Computed values

[GGA-PBEsol] HfTiMo2N2 [Pm]: density of electronic states g(E) within roughly 0.4 eV on either side of the Fermi level = 0.458 states/eV per atom
[HSE] Ti2InN [P63/mmc], Mg substituting for Ti, 1 in 16: density of electronic states g(E) within roughly 0.4 eV on either side of the Fermi level = 0.376 states/eV per atom